DFT results

Formula; Space group; Case; Theory; Lowest zone-centre optic mode frequency (negative when imaginary) [cm-1]
TaNb₅As₆; Amm2; -; PET-OMat-S (machine-learned potential); 87.19
KTlC₂O₆; R3̄; -; MACE-MPA-0+D3(BJ) (machine-learned potential); 82.75
Fe₃Pd₃Ni₂; Pmmm; -; SevenNet-0 (machine-learned potential); -29.10
Fe₃Ni₅; Cmmm; -; EAM (force field); 112.8
wurtzite magnesium telluride; -; -; DFT (PBEsol); 36.30
Co₇Ga₃; C2/m; -; MACE-MPA-0 (machine-learned potential); 85.11
PaRu₂In; Fm3̄m; +1.6% biaxial strain in the (001) plane, other dimensions held; DFT (PBEsol); 88.87
TlNiAlF₆; P312; -; DFT (PBEsol); 54.81
Sr₄Au₃Sn; Pmm2; -; PET-OMat-S (machine-learned potential); 27.94
CsMg₃CdBi₃; Pmm2; -; DFT (PBEsol); 29.97
FeCoNi₆; P4/mmm; -; DFT-LDA; 155.1
LaPd2GeSb; P4/nmm; -; DFT (PBEsol); 36.02